bilayer of H-MoSTe (S-Mo-Te from the bottom) on H-MoSTe (Te-Mo-S from the bottom) in AbA AbA stacking, registry given bottom first, anions in caps / r2SCAN+rVV10 (remark: not checked against measurements) / total energy relative to the AbA BcB configuration: 85.57 meV per unit cell / vertical distance between the nearest atomic planes of adjacent layers: 3.662 Å